{"compound": "bare InP(110) surface", "system": "surface P atom (bonded to 3 In, and to Si of the adsorbate; 0.3 Å below the adsorbate-free surface's top heavy atom) beside the adsorbed product of the step SiMe3(NMe2) → SiMe3* + NMe2*, coverage 0.68 per nm²", "method": "r2SCAN+rVV10", "remark": "the product may have lower forms", "min. P-In bond distance [Å]": 2.53, "length of the longest phosphorus–indium bond [Å]": 2.64, "interatomic distance of the P-Si bond (substrate to adsorbate) [Å]": 2.27}